Computed values

## Cs<sub>2</sub>PtH<sub>6</sub> (Fm-3m)
DFT (r2SCAN) results
formation energy from the elements: -0.48 eV/atom

## Co<sub>3</sub>Au (Pccm)
DFT (r2SCAN) results
formation energy from the elements: 0.02 eV/atom

## ZrN (P63/mmc), (11-24) surface
DFT (PBEsol) results
surface energy γ: 2.09 J/m²

## HfMo2O5 (C2/m)
DFT (r2SCAN) results
theoretical E<sub>g</sub>: 0.62 eV